Simulation summary

compound & symmetry & method & result \\
\hline
FeMo$_{2}$W & Cmm2 & r2SCAN & average Bader charge of W -0.06 e; average Bader charge of Mo 0.05 e; average Bader charge of Fe -0.04 e \\
Ba4IrAuI2 & P2/m & r2SCAN+rVV10 & average Bader charge of Ba 1.22 e; average Bader charge of Ir -1.87 e; average Bader charge of Au -1.31 e; average Bader charge of I -0.84 e \\
Ba5PdO & C2/c & r2SCAN & average Bader charge of Ba 0.68 e; average Bader charge of Pd -1.92 e; average Bader charge of O -1.50 e \\
Al$_{4}$Eu$_{2}$Ge$_{2}$Rh & I4/mmm & r2SCAN & average Bader charge of Eu 1.19 e; average Bader charge of Rh -4.42 e; average Bader charge of Al 1.57 e; average Bader charge of Ge -2.11 e \\